First-principles data

## calcite-type GaBO3 (R-3c), neutral O vacancy, 40-atom cell, from the pure elements
MACE-MPA-0 (machine-learned potential) results
defect formation energy: 6.2 eV

## rock-salt TiC (Fm-3m), (001) surface, 6.4 Å film
WC results
density of states within about 0.2 eV of the Fermi level: 0.194 states/eV per atom

## monoclinic GaAlO3 (C2/m)
SevenNet-0 (machine-learned potential) results
volume: 10 Å³ per atom

## rhombohedral TiVO3 (R3c)
rSCAN results
remark: not the ground state
calculated gap between filled and empty levels: 0.096 eV

## orthorhombic CaBi2 (Cmcm), (001) surface, film 9.1 angstroms in thickness
DFT-PBEsol results
remark: doubtful
density of states within about 0.2 eV of the Fermi level: 0.459 states/eV per atom

## monoclinic RuCoSi2 (P21), (100) surface, film 9.2 angstroms in thickness
DFT-PBE results
surface energy: 2.3 J/m²

## cubic Cs2MoTlF6 (Fm-3m), (110) surface, film 6.8 angstroms in thickness
r2SCAN+D3(BJ) results
largest spin moment on one atom: 1.642 μB

## rhombohedral MgSnN2 (R3m)
DFT-PBEsol results
volume: 14 Å³ per atom

## CuAl2-type Ta2Ni (I4/mcm), point defect Mn_Ni, 1-in-8 replacement
DFT-PBEsol results
density of states within about 0.4 eV of the Fermi level: 0.928 states/eV per atom

## cubic CuSe2 (Pa-3), (001) surface, film 6.1 angstroms in thickness
DFT-PBE results
density of states within about 0.2 eV of the Fermi level: 0.851 states/eV per atom

## monoclinic ordered YSc1.5In0.5N3 (Cm), neutral point defect In_i, pure-element reservoirs, 24-atom supercell
PET-OMat-S (machine-learned potential) results
defect formation energy: 9.8 eV

## RuS2 (Pnnm), (001) surface, 19.8 Å film
PBE+rVV10L results
ionization potential: 5.0 eV

## tetragonal VHfZrNbO8 (I-4)
DFT-r2SCAN results
energy of formation: -3.2 eV per atom

## tetragonal TlI (I4/mmm), neutral point defect Tl_i, 32-atom simulation cell, +1% equibiaxial strain parallel to (001)
DFT (LDA) results
calculated widest gap near the Fermi level: 1.608 eV
calculated gap between filled and empty levels: 0.000 eV
expt.: undoped TlI (Cmcm): band gap 2.79 eV

## HfZrO4 (P-4m2), neutral Zr vacancy, 24-atom cell
DFT-PBE results
net spin moment of the cell: 4 μB
largest spin moment on one atom: 0.622 μB

## ordered SnTe1.25S0.25Se0.5, isolated sheet
DFT-PBE results
remark: doubtful: it includes the strain energy of another functional's geometry
energy of formation: -0.1 eV per atom

## monoclinic WMoN (P2/m)
DFT-PBE results
density of states within about 0.2 eV of the Fermi level: 0.562 states/eV per atom

## cubic LiPd2Sn (Fm-3m), point defect Au_Pd, 1-in-16 replacement
DFT-PBEsol results
remark: doubtful: it includes the strain energy of another functional's geometry
substitution energy: 0.7 eV

## CuBiTeSe (Pmc21), (010) surface, 4.4 Å film
PET-OMAD-S (machine-learned potential) results
surface energy: 0.2 J/m²

## ThCu2, (10-11)-oriented slab, ≈10 Å thick, Cu → Al substitution at the outermost Cu sites
r2SCAN+SOC results
work function: 3.4 eV

## monoclinic Al3InGa2P2Sb4 (C2)
DFT-r2SCAN results
calculated band gap: 0.6 eV

## SnCu, (10-10) film, about 11 Å thick, with Pd for the outermost Sn
DFT (LDA) results
work function: 4.4 eV

## cubic Mn (Fm-3m), (111) surface, film 14.0 angstroms in thickness
DFT (LDA) results
remark: doubtful
work function: 5.3 eV
expt.: Mn (I-43m): work function 3.83 eV (average of many determinations)

## clinocervantite (SbO2)
DFT-PBEsol results
shortest distance between two atoms: 1.990 Å